First-principles data

With r2SCAN ΔSCF, we obtain for an O atom (neighbours Ga at 1.85 Å (which has 4 O), Zn at 1.95 Å (4 O), In at 2.01 Å (5 O)) in InGaZnO4 in a low-density amorphous state at 5.24 g/cm³ (quenched structure 6, no defects) (remark: not checked against measurements; a learned potential made the glass) an O 1s core-level binding energy shift relative to the O average in the defect-free film of -0.49 eV.
Calculations on an O atom (in Cl2HHfO; bonded to H and Hf; accepting an H bond from O) of the adsorbed product of the step O-HfCl3* + H2O → O-HfCl2(OH)* + HCl (earlier: HfCl4 binds at O-H and loses Cl as HCl) on hydroxylated α-cristobalite SiO2(101) (single silanols, 4.9 OH/nm²) (surface coverage 0.61 nm⁻²) with PBEsol ΔSCF on r2SCAN+rVV10 geometries (remark: not checked against measurements; the product may have lower forms) yield a ΔEB(O 1s) relative to O bound to 2 H in H2O(g) of -1.83 eV.